Simulation summary

Formula & Case & Method & Remark & Excess normal force per unit width per face along the 5.06 Å cell edge (positive in tension) [N/m] & Excess in-plane normal force per unit width per face perpendicular to the 5.06 Å cell edge (positive in tension) [N/m] & Absolute excess shear stress per surface along the 5.06 Å lattice vector [N/m] \\
\hline
free-standing (112) slab of tetragonal (P42/nmc) Hf$_{0.5}$Zr$_{0.5}$O$_{2}$ with 8 cation layers & Miller indices referred to a 3.6 × 3.6 × 5.2 Å cell, alternating Hf and Zr planes, 5 H$_{2}$O adsorbed per 37 Å² cell on each surface & r2SCAN+rVV10 & not checked against measurements; the film left that phase as it relaxed, and what it became depends on the search & -1.17 & -2.48 & 0.02 \\
isolated slab with 6 metal-atom layers built from bulk ferroelectric Pca21 ZrO$_{2}$ in the (001) orientation & polar axis along c, 1×2 cell, F⁻ adsorption on the positive face and F-for-O substitution on the negative face, 3 of each per 53 Å² cell & r2SCAN+rVV10 & not checked against measurements; includes the effect of the field from its faces' net charge & 1.96 & 0.84 & 1.56 \\